DFT results

compound; system; method; remark; result
a-Ga-Zn-O (cation ratio Ga:Zn = 1:1); "Zn atom (neighbours O at 1.91, 1.94 and 2.03 Å; H at 1.64 Å; nearest metal Zn at 2.99 Å; 1.64 Å from the defect) at an O vacancy with one H 4.0 Å away (charge -1; as H on metal; the missing O was bonded to 2 Ga and 2 Zn; the metals nearest to the vacant site are Ga at 1.3 Å, Zn at 1.8 Å, Zn at 2.1 Å, Zn at 3.2 Å and Zn at 3.4 Å)"; HSE06 ΔSCF on r2SCAN geometries; "not checked against measurements; a learned potential made the glass; metals trap two of the electrons; without the cell's charged background, about 0.2 eV higher per unit of positive charge"; zinc 2p core-level binding energy minus its mean value in the film without defects -0.49 eV
amorphous InGaZnO4; "Zn atom (neighbours O at 1.83, 1.86 and 1.97 Å; nearest metal Zn at 2.76 Å; 3.94 Å from the defect) at interstitial H (charge +1; as a hydroxyl; nearest metals Zn at 2.6 Å, In at 2.6 Å, Ga at 2.6 Å, In at 2.7 Å and Zn at 2.8 Å)"; LAK ΔSCF on r2SCAN geometries; "not checked against measurements; a learned potential made the glass; includes a lasting rearrangement of the glass; without the cell's charged background, about 0.2 eV higher per unit of positive charge"; zinc 2p core-level binding energy minus its mean value in the film without defects 0.65 eV
amorphous In-Ga-Zn oxide (In:Ga:Zn = 1:3:6); "Zn atom (with a share of the trapped electrons; neighbours O at 1.85, 1.85 and 1.99 Å; nearest metal Ga at 2.83 Å; 2.65 Å from the defect) at an O vacancy (charge 0; the missing O was bonded to 4 Zn; nearest metals Zn at 1.6 Å, Zn at 1.8 Å, Zn at 1.9 Å, Zn at 2.6 Å and Ga at 3.5 Å)"; r2SCAN ΔSCF; "not checked against measurements; a learned potential made the glass"; zinc 2p core-level binding energy minus its mean value in the film without defects 0.43 eV
amorphous phase of In-Ga-Zn-O with 1:4:1 cation stoichiometry; "Zn atom (with a share of the trapped electrons; neighbours O at 1.98, 2.00 and 2.12 Å; nearest metal Ga at 2.47 Å; 1.71 Å from the defect) at an O vacancy (charge 0; the missing O was bonded to 1 In, 2 Ga and 1 Zn; nearest metals Ga at 1.5 Å, Zn at 1.7 Å, Ga at 2.3 Å, In at 2.3 Å and Ga at 3.5 Å)"; LAK ΔSCF on r2SCAN geometries; "not checked against measurements; a learned potential made the glass"; zinc 2p core-level binding energy minus its mean value in the film without defects -0.37 eV
a-HfO₂ on a-InGaZnO₄; "Zn atom (bonded to 4 O at 1.91 to 2.17 Å; 2.3 Å from the defect's centre; 0.2 Å into the amorphous HfO2 from the interface) at interstitial H (charge +1; 1.0 Å into the amorphous InGaZnO4 from the interface) in a stack"; HSE06 ΔSCF; "atoms' shifts narrowly missed their lab check; one small model of the interface; the band offset between the layers probably has the wrong sign"; ΔE_B(Zn 2p) referenced to the average line position inside the a-InGaZnO₄ layer without the defect -0.31 eV
amorphous phase of In-Ga-Zn-O with 3:1:1 cation stoichiometry; "Zn atom (with a share of the trapped electrons; neighbours O at 2.07, 2.14, 2.19 and 2.27 Å; nearest metal Zn at 2.73 Å; 1.46 Å from the defect) at an O vacancy (charge 0; the missing O was bonded to 2 In and 2 Zn; nearest metals Zn at 1.4 Å, Zn at 1.5 Å, In at 2.4 Å, In at 2.6 Å and Zn at 3.6 Å)"; LAK ΔSCF on r2SCAN geometries; "not checked against measurements; a learned potential made the glass"; zinc 2p core-level binding energy minus its mean value in the film without defects 0.41 eV
a-Ga-Zn-O (cation ratio Ga:Zn = 1:2); "Zn atom (neighbours O at 1.95, 1.96 and 2.05 Å; H at 1.64 Å; nearest metal Zn at 2.65 Å; 1.64 Å from the defect) at an O vacancy holding two H (charge +2; as one H on metal and a hydroxyl; the missing O was bonded to 1 Ga and 3 Zn; nearest metals Zn at 1.7 Å, Zn at 2.0 Å, Zn at 2.9 Å, Ga at 3.0 Å and Zn at 3.1 Å)"; r2SCAN ΔSCF; "not checked against measurements; a learned potential made the glass; includes a lasting rearrangement of the glass; without the cell's charged background, about 0.2 eV higher per unit of positive charge"; zinc 2p core-level binding energy minus its mean value in the film without defects 0.90 eV
amorphous phase of In-Ga-Zn-O with 2:1:3 cation stoichiometry; "Zn atom (neighbours O at 1.99, 2.05 and 2.06 Å; H at 1.60 Å; nearest metal Zn at 2.70 Å; 1.6 Å from the defect) at an O vacancy holding two H (charge 0; as two H on metals; the missing O was bonded to 2 In and 2 Zn; nearest metals In at 2.2 Å, In at 2.2 Å, Zn at 2.4 Å, Zn at 3.1 Å and Zn at 3.1 Å)"; HSE06 ΔSCF on r2SCAN geometries; "not checked against measurements; a learned potential made the glass"; zinc 2p core-level binding energy minus its mean value in the film without defects 0.24 eV
a-Ga-Zn-O (cation ratio Ga:Zn = 2:1); "Zn atom (with a share of the trapped electrons; neighbours O at 1.91, 1.93 and 2.45 Å; nearest metal Ga at 2.39 Å; 2.9 Å from the defect) at interstitial H (charge -1; as a hydroxyl; nearest metals Ga at 2.5 Å, Zn at 2.6 Å, Ga at 2.7 Å, Zn at 2.7 Å and Zn at 2.9 Å)"; LAK ΔSCF on r2SCAN geometries; "not checked against measurements; a learned potential made the glass; metals trap two of the electrons; includes a lasting rearrangement of the glass; without the cell's charged background, about 0.2 eV higher per unit of positive charge"; zinc 2p core-level binding energy minus its mean value in the film without defects -0.31 eV